DFT results

At the r2SCAN meta-GGA level, CaAuO2 (Cmce) shows a bulk modulus of 99 GPa. According to r2SCAN meta-GGA, As2 Cs1 Cu1 Pt9 Si1 (Pmma, no. 51) has a bulk modulus of 96 GPa. At the r²SCAN+U level, Cu3 Ge1 Li5 O12 Ti3 (P-1, no. 2) shows a bulk modulus of 115 GPa. At the r2SCAN meta-GGA level, Rb2CuNbTe4 (Pca21) shows a bulk modulus of 14 GPa. According to r2SCAN meta-GGA, Ag1 As5 Ga2 Ge2 (C2, no. 5) has a bulk modulus of 67 GPa. At the r²SCAN+U level, LaMoO$_3$ (lanthanum molybdenum oxide) (Pnma, no. 62) shows a bulk modulus of 177 GPa. At the r2SCAN meta-GGA level, RuGaAl intermetallic (Fdd2, no. 43) shows a bulk modulus of 184 GPa. According to r²SCAN+U, Mn$_2$PtO$_6$ (manganese platinum oxide) (P2$_1$2$_1$2, no. 18) has a bulk modulus of 233 GPa. At the r2SCAN meta-GGA level, MgHfN$_2$ (magnesium hafnium nitride) (I4$_1$/amd, no. 141) shows a bulk modulus of 206 GPa. According to r2SCAN meta-GGA, SnAs$_3$ (tin arsenide) (Pnnm, no. 58) has a bulk modulus of 25 GPa. According to r2SCAN meta-GGA, Ac1 S1 Se1 (Pnma, no. 62) has a bulk modulus of 63 GPa. At the r²SCAN+rVV10 level, Se8S (P2/c) shows a bulk modulus of 17 GPa.